Computed values

Formula, Space group, Method, Net moment [μB/atom]
SrB4N5H, "P21/c, #14", r²SCAN, 0.00
LiTi4S8, F-43m, r²SCAN, 0.00